DFT results

Within LAK on r2SCAN geometries, an In atom (neighbours O at 2.05, 2.09, 2.10 and 2.16 Å; H at 2.25 Å; nearest metal Ga at 3.23 Å; 2.25 Å from the defect) at an O vacancy holding one H (charge 0; as H on metal; the missing O was bonded to 2 In and 1 Ga; nearest metals Ga at 1.6 Å, In at 2.3 Å, In at 3.2 Å, Ga at 3.3 Å and In at 3.6 Å) in amorphous InGaZnO4 of low density (4.75 g/cm³) (remark: a learned potential made the glass; this form is never the stable one in HSE06) is found to have a s-orbital spin population in the atom's PAW sphere of 0.010 electrons, a p-orbital spin population in the atom's PAW sphere of 0.006 electrons and a l = 2 spin population in the atom's PAW augmentation sphere of 0.001 electrons. Within LAK on r2SCAN geometries, a Zn atom (neighbours O at 1.95, 2.00 and 2.03 Å; nearest metal Zn at 2.76 Å; 1.91 Å from the defect) with the most spin in its sphere at an O vacancy (charge +1; the missing O was bonded to 4 Zn; nearest metals Zn at 1.8 Å, Zn at 1.9 Å, Zn at 2.4 Å, Zn at 3.0 Å and Zn at 3.1 Å) in amorphous Ga-Zn-O with Ga:Zn = 1:5 (remark: a learned potential made the glass; this form is never the stable one in HSE06) is found to have a s-orbital spin population in the atom's PAW sphere of 0.073 electrons, a p-orbital spin population in the atom's PAW sphere of 0.060 electrons and a l = 2 spin population in the atom's PAW augmentation sphere of 0.001 electrons. A Zn atom (neighbours O at 1.91, 2.00, 2.06, 2.16 and 2.34 Å; nearest metal Ga at 2.81 Å; 6.13 Å from the defect) at an O vacancy holding one H (charge 0; as H on metal; the missing O was bonded to 3 Ga; nearest metals Ga at 1.8 Å, Ga at 1.9 Å, Ga at 2.3 Å, Ga at 2.9 Å and Ga at 3.3 Å) in amorphous Ga-Zn-O with Ga:Zn = 5:1 was studied in HSE06 on r2SCAN geometries (remark: a learned potential made the glass; this form is never the stable one in HSE06), where its s-orbital spin population in the atom's PAW sphere equals 0.007 electrons, its p-orbital spin population in the atom's PAW sphere equals 0.004 electrons and its l = 2 spin population in the atom's PAW augmentation sphere equals 0.002 electrons. An In atom (neighbours O at 2.09, 2.11, 2.13, 2.17, 2.40 and 2.55 Å; nearest metal Zn at 2.80 Å; 4.37 Å from the defect) at an O vacancy (charge +1; the missing O was bonded to 1 In, 1 Ga and 1 Zn; nearest metals In at 2.2 Å, Ga at 2.5 Å, Zn at 2.6 Å, Zn at 2.7 Å and In at 3.4 Å) in a-InGaZnO (In:Ga:Zn = 3:2:1) was studied in HSE06 on r2SCAN geometries (remark: a learned potential made the glass; it may ionize in a larger cell; this form is never the stable one in HSE06), where its s-orbital spin population in the atom's PAW sphere equals 0.010 electrons, its p-orbital spin population in the atom's PAW sphere equals 0.000 electrons and its l = 2 spin population in the atom's PAW augmentation sphere equals 0.000 electrons.